DFT results

When Ge5Te4S in Imm2, orthorhombic is calculated with r2SCAN with spin–orbit coupling, the spin splitting of the valence band is 120 meV and the CB spin splitting is 38 meV. We ran r2SCAN with spin–orbit coupling on AgCd2IO6 in R3, rhombohedral and found that its spin splitting of the valence band is 56 meV and its CB spin splitting is 0.00 meV. We ran r2SCAN with spin–orbit coupling on Tl2BrCl in Fm-3m, cubic and found that its spin splitting of the valence band is 0.00 meV, its coefficient α of the SOC-induced valence-band spin splitting is 0.00 eV Å, its CB spin splitting is 0.00 meV and its conduction-band spin-splitting coefficient α is 0.00 eV Å. We ran r2SCAN with spin–orbit coupling on C11H17NO5 in P21, monoclinic and found that its spin splitting of the valence band is 0.00 meV and its CB spin splitting is 0.00 meV.